Task: estimate the WC result for In3GaAs4 (Amm2).
Answer: energy of mixing from InAs and GaAs in the P42/mnm structure 13.13 meV/atom